crystal	space group	functional	result
C18H13ClN2O	P-1	r²SCAN+rVV10	electron effective mass at 2° from the normal to the bc plane 2.0 mₑ; electron effective mass m<sub>e</sub>* along the c direction 8.2 mₑ
AgHgPS4	Pc	DFT-r2SCAN	conduction-band effective mass at 12° from the a axis 0.29 mₑ; electron effective mass in a direction tilted 12 degrees from the perpendicular to the ab plane 0.33 mₑ; electron effective mass along the b axis 0.41 mₑ
Cs2CaYbSb2	P-4m2	r²SCAN+rVV10	ab-plane effective electron mass 0.33 mₑ; electron effective mass m<sub>e</sub>* along the c direction 0.78 mₑ
Pb4GeS5	I4	r²SCAN+rVV10	ab-plane effective electron mass 0.26 mₑ; electron effective mass m<sub>e</sub>* along the c direction 0.30 mₑ
stannite CdCu<sub>2</sub>SiTe<sub>4</sub>	I-42m	r²SCAN+rVV10	ab-plane effective electron mass 0.20 mₑ; electron effective mass m<sub>e</sub>* along the c direction 0.28 mₑ
C<sub>2</sub>H<sub>4</sub>N<sub>8</sub>O<sub>6</sub>	P-1	r²SCAN+rVV10	electron effective mass at 6° from the normal to the bc plane 9.0 mₑ; effective electron mass along a direction 12° from [010] 34 mₑ
YbCaH<sub>2</sub>Cl<sub>2</sub>	P4mm	DFT-r2SCAN	ab-plane effective electron mass 0.52 mₑ; electron effective mass m<sub>e</sub>* along the c direction 1.1 mₑ
CrThO<sub>10</sub>I<sub>2</sub>	P2<sub>1</sub>2<sub>1</sub>2<sub>1</sub>	DFT-r2SCAN	electron effective mass along the b axis 5.9 mₑ; electron effective mass along a 28 mₑ; electron effective mass m<sub>e</sub>* along the c direction 35 mₑ
K2UNp2Se6	C2/m	r²SCAN+rVV10	electron effective mass along a 0.69 mₑ; electron effective mass along the b axis 1.8 mₑ
RhNa<sub>6</sub>F<sub>12</sub>	P-1	DFT-r2SCAN	m<sub>e</sub>* (4° from [101]) 10 mₑ
CoYSr<sub>3</sub>O<sub>6</sub>	R-3c	r²SCAN+U	ab-plane effective electron mass 9.0 mₑ; electron effective mass m<sub>e</sub>* along the c direction 6.4 mₑ
PbNa<sub>2</sub>TeO<sub>6</sub>	Pnn2	DFT-r2SCAN	electron effective mass m<sub>e</sub>* along the c direction 0.38 mₑ; electron effective mass along a 0.39 mₑ; electron effective mass along the b axis 0.51 mₑ
La<sub>4</sub>O<sub>3</sub>N<sub>2</sub>	C2/m	DFT-r2SCAN	conduction-band effective mass at 16° from the a axis 0.66 mₑ; electron effective mass along the b axis 0.95 mₑ; electron effective mass in a direction tilted 16 degrees from the perpendicular to the ab plane 3.8 mₑ
C13H14FeO5	P-1	r²SCAN+rVV10	effective electron mass at 27° to the b* axis 5.5 mₑ; m<sub>e</sub>* (4° from [111]) 8.9 mₑ; electron effective mass at 21° from the normal to the bc plane 34 mₑ
ZnSrS<sub>2</sub>	Pnma	DFT-r2SCAN	electron effective mass along the b axis 0.24 mₑ; electron effective mass m<sub>e</sub>* along the c direction 1.1 mₑ; electron effective mass along a 3.1 mₑ
FrCm(SeO4)2	P-3	DFT-r2SCAN	ab-plane effective electron mass 0.62 mₑ; electron effective mass m<sub>e</sub>* along the c direction 0.64 mₑ
ZrNp<sub>3</sub>Cs<sub>3</sub>Se<sub>8</sub>	R-3m	r²SCAN+rVV10	ab-plane effective electron mass 0.39 mₑ; electron effective mass m<sub>e</sub>* along the c direction 1.1 mₑ
MnTlAsI<sub>6</sub>	P312	r²SCAN+U+rVV10	ab-plane effective electron mass 0.86 mₑ; electron effective mass m<sub>e</sub>* along the c direction 0.55 mₑ
beta-TiBr<sub>3</sub>	-	r²SCAN+U+rVV10	ab-plane effective electron mass 16 mₑ; electron effective mass m<sub>e</sub>* along the c direction 3.2 mₑ
PNH<sub>3</sub>F<sub>5</sub>	P2<sub>1</sub>/c	r²SCAN+rVV10	electron effective mass at 10° from the c axis 0.58 mₑ; electron effective mass along the b axis 0.59 mₑ; electron effective mass at 10° from the normal to the bc plane 0.61 mₑ
LaMgB5O10	P21/c	DFT-r2SCAN	electron effective mass along the b axis 24 mₑ
U<sub>2</sub>MgBa<sub>3</sub>O<sub>9</sub>	P-3m1	r²SCAN+U	ab-plane effective electron mass 3.4 mₑ; electron effective mass m<sub>e</sub>* along the c direction 27 mₑ
ZrCu<sub>2</sub>TeSe<sub>2</sub>	C2/m	DFT-r2SCAN	electron effective mass along the b axis 0.23 mₑ; m<sub>e</sub>* (28° from [101]) 0.94 mₑ; m<sub>e</sub>* (24° from [10−1]) 2.5 mₑ
Sr2ErCu2GaO7	Ima2	DFT-r2SCAN	electron effective mass m<sub>e</sub>* along the c direction 0.72 mₑ; electron effective mass along the b axis 0.72 mₑ; electron effective mass along a 44 mₑ